Computed values

* oxidative addition reaction Pt(PF3)3 + CH4 → PtH(CH3)(PF3)3 in the gas phase: r2SCAN-D4//ωB97X-D3(BJ) (remark: the same calculation in ωB97M-V missed its lab check on transition metals' reaction enthalpies; the path may end in a higher isomer of the product) Δ_rH(298 K) 62.2 kJ mol⁻¹
* hafnium oxide (HfO2) (space group Pca21, orthorhombic), silicon–titanium defect pair (Si_Hf–Ti_Hf), charge -3, spin 3/2, about C1 symmetry, nucleus: O with 1 Si at 1.70 Å and 2 Hf at 2.09 to 2.23 Å, 3.18 Å from the atom with the most spin: DD-PBE0 on HSE06 geometries (remark: a state with opposed spins is lower; the ground state is unsure; the electron may be partly the host's own; the sign means little, as η is near 1) e²qQ/h for ¹⁷O 3.59 MHz